Simulation summary

GGA-PBEsol gives the magnesium zinc selenide MgZn4Se5 in #119 a hole effective mass (harmonic mean over directions) of 0.276 mₑ, a G_Hill of 24.66 GPa, a Young's modulus (Voigt–Reuss–Hill average) of 65.20 GPa, a C11 of 102.3 GPa and a C12 of 29.80 GPa.
HSE predicts that MgAgGaTe3 in Cm (remark: doubtful) has a hole effective mass (harmonic mean over directions) of 0.590 mₑ.
DFT-LDA predicts that rock-salt NaBr (+2% uniaxial strain along [110], other dimensions held) has a hole effective mass (harmonic mean over directions) of 0.986 mₑ, a strain energy of 1.372 meV per atom and a σ_uniaxial (tensile > 0) of 0.858 GPa.
r²SCAN gives Mg2Cd4STe5 in #156 a hole effective mass (harmonic mean over directions) of 0.322 mₑ.
r²SCAN gives Al2S2Se in I41md a hole effective mass (harmonic mean over directions) of 1.922 mₑ.
r²SCAN gives SrCa2O3 in P-3m1 a hole effective mass (harmonic mean over directions) of 0.882 mₑ.
r²SCAN predicts that the calcium lanthanum zirconium oxide CaLa2ZrO6 in #146 (remark: doubtful) has a hole effective mass (harmonic mean over directions) of 2.409 mₑ.
optB88-vdW predicts that the calcium manganese oxide CaMn2O8 in #164 (remark: doubtful) has a hole effective mass (harmonic mean over directions) of 2.684 mₑ.
r²SCAN predicts that the lithium thallium chloride Li2TlCl3 in #71 has a hole effective mass (harmonic mean over directions) of 0.857 mₑ.
WC predicts that RbTl2NbSe4 in I-42m has a hole effective mass (harmonic mean over directions) of 0.565 mₑ.
GGA-PBEsol gives Al5In2Sb4As3 in #160 (remark: doubtful: the gap is so narrow that the bands may be inverted) a hole effective mass (harmonic mean over directions) of 0.116 mₑ.
GGA-PBEsol predicts that the cesium gold titanium sulfide Cs2Au2TiS4 in #21 has a hole effective mass (harmonic mean over directions) of 0.677 mₑ, a G_Hill of 19.07 GPa, a Young's modulus (Voigt–Reuss–Hill average) of 48.07 GPa, a highest phonon frequency at q = 0 for the cell used in the calculation of 400.9 cm-1, a polycrystalline Poisson's ratio ν (Hill average) of 0.261 and a longitudinal acoustic velocity (polycrystalline average) of 3.159 km s⁻¹.
HSE predicts that the lutetium indium selenide LuInSe2 in #38 (remark: doubtful: the gap is so narrow that the bands may be inverted) has a hole effective mass (harmonic mean over directions) of 0.090 mₑ.
SCAN+rVV10 predicts that Mg4S2SeTe in #99 has a hole effective mass (harmonic mean over directions) of 0.444 mₑ.
GGA-PBEsol gives the yttrium selenide Y2Se3 in #11 a hole effective mass (harmonic mean over directions) of 0.670 mₑ, a G_Hill of 19.20 GPa, a Young's modulus (Voigt–Reuss–Hill average) of 47.77 GPa, a polycrystalline Poisson's ratio ν (Hill average) of 0.244 and a longitudinal acoustic velocity (polycrystalline average) of 3.415 km s⁻¹.
GGA-PBEsol predicts that TiAuAl intermetallic in #216 (remark: doubtful: two programs disagree under PBEsol) has a hole effective mass (harmonic mean over directions) of 1.805 mₑ.